First-principles data

Q: What does DFT-LDA give for a neutral Zr-on-Cu antisite (next to 1 Cu, 2 S, 2 Te and 2 Zr) in Cu2ZrSTe2 [P-1] (24-atom cell, from the pure elements) (remark: doubtful: it includes the strain energy of another functional's geometry)?
A: The formation energy is -0.3 eV.

Task: estimate the r²SCAN result for the (101̄1) face of rhombohedral C1 Pd2 V2 [R3̄m, #166] (t_film = 7.3 Å).
Answer: surface energy 2.0 J/m2

Q: What does r²SCAN give for Pb substituting for Al in Ti3AlC [Pm-3m] (1 in 8)?
A: The density of states within about 0.4 eV of the Fermi level is 0.683 states/eV per atom.

Task: estimate the HSE result for a (001) surface slab of ordered LaP₀.₈As₀.₂ (film thickness ~11 Å, {110}-oriented with respect to the parent cubic axes, Sc in place of the outermost La).
Answer: computed band gap 0.0 eV

Q: What does GGA-PBEsol give for orthorhombic Nb1 Ti5 [Amm2, #38] (remark: without LO-TO splitting)?
A: The highest zone-center phonon is 242 cm-1.

Task: estimate the WC result for hafnium substituting for palladium in trigonal In3 Pd2 [P3̄m1, #164] (1 of 12 replaced) (remark: doubtful: it includes the strain energy of another functional's geometry).
Answer: substitution energy 1.9 eV

Task: estimate the GGA-PBEsol result for the (010) face of orthorhombic Pd1 Zn5 [Amm2, #38] (t_film = 8.4 Å).
Answer: density of states within about 0.2 eV of the Fermi level 0.321 states/eV per atom

Task: estimate the HSE result for rhombohedral Ba1 O9 Si3 Sr2 [R3m, #160].
Answer: electron effective mass 0.42 m_e

Task: estimate the HSE result for the (010) face of monoclinic O2 Y1 [C2/m, #12] (t_film = 3.7 Å).
Answer: computed band gap 4.1 eV

Q: What does DFT-LDA give for a (001) surface slab of Ni1 Pd2 (approximately 12 Å thick, {110} in cubic notation)?
A: The density of states within about 0.2 eV of the Fermi level is 1.805 states/eV per atom, the spin polarisation near the Fermi level is -70.31 % and the largest spin moment on one atom is 0.891 μB.

Q: What does r²SCAN give for triclinic Ba2 Pd4 S7 Sb1 [P1, #1] (two solute atoms far from each other)?
A: The shortest distance between the two Sb atoms is 3.245 Å.

Q: What does HISS give for indium substituting for tin in rhombohedral Rh2 Ru1 Sc4 Sn1 [R3̄m, #166] (1 of 4 replaced)?
A: The density of states within about 0.4 eV of the Fermi level is 0.337 states/eV per atom.

Q: What does PET-MAD-S 1.6 (machine-learned potential) give for monoclinic Mo3 Ta1 [C2/m, #12]?
A: The formation energy is -0.1 eV/atom.

Q: What does GGA-PBEsol give for the (100) face of tetragonal Ag1 Ba1 Mg1 [I4/mmm, #139] (t_film = 11.8 Å)?
A: The density of states within about 0.2 eV of the Fermi level is 0.715 states/eV per atom.

Task: estimate the r2SCAN+SOC result for the (110) surface of TaOsSb [F-43m] (10.9 Å film) (remark: doubtful).
Answer: work function 4.3 eV

Task: estimate the PBEsol+SOC result for a (100) surface slab of La2 Mg1 P2 (roughly 12 angstroms thick, using the ordered phase's crystallographic axes).
Answer: density of states within about 0.2 eV of the Fermi level 0.459 states/eV per atom